When Al2Rh3Fe(101) (P4/mmm) (11.2 Å film) is calculated with N12, the magnetic moment per atom is 0.68 μ_B/atom.
We ran HSE06 on Ni5Mn2Fe5 (C2/m) and found that its magnetic moment per atom is 2.15 μ_B/atom.
We ran r2SCAN on Fe5O8(110) (C2/m) (4.8 Å film) and found that its magnetic moment per atom is 1.69 μ_B/atom.
We ran BEEF-vdW on a sheet of Ag2RuBr6 (R-3) (2 layers) and found that its magnetic moment per atom is 0.22 μ_B/atom.
When Ni2Pd2Pt5FeCoMn (Pm) is calculated with HSE06, the magnetic moment per atom is 1.14 μ_B/atom.
We ran PBEsol+SOC on GdSr2O4(010) (Pbam) (5.0 Å film) and found that its magnetic moment per atom is 0.85 μ_B/atom.
We ran LDA on a (0001) film of TiCo3 (about 8 Å thick) and found that its magnetic moment per atom is 0.70 μ_B/atom.
We ran LDA on Al2AgMn(110) (P4/mmm) (5.9 Å film) and found that its magnetic moment per atom is 0.72 μ_B/atom.
We ran r²SCAN+rVV10 on ZnFe(110) (P4/mmm) (8.9 Å film) and found that its magnetic moment per atom is 1.33 μ_B/atom.
We ran PBEsol on CuNiCo(110) (P4mm) (3.5 Å film) and found that its magnetic moment per atom is 0.82 μ_B/atom.
When CoFeSi(10-10) (P-62m) (15.2 Å film) is calculated with HSE06, the magnetic moment per atom is 1.28 μ_B/atom.
We ran SOGGA on Al3CuCo2(110) (P4/mmm) (6.0 Å film) (remark: doubtful) and found that its magnetic moment per atom is 0.16 μ_B/atom.
When NiRhAgCu3 (I4/mmm) is calculated with PBEsol, the magnetic moment per atom is 0.12 μ_B/atom.
When the (110) surface of HfCoNiGa (F-43m) (4.2 Å film) is calculated with PBEsol, the magnetic moment per atom is 0.00 μ_B/atom.
When Cu2In2Co (Fmmm) is calculated with r2SCAN, the magnetic moment per atom is 0.39 μ_B/atom.
When 2H-vanadium(IV) sulfide is calculated with LDA, the magnetic moment per atom is 0.00 μ_B/atom.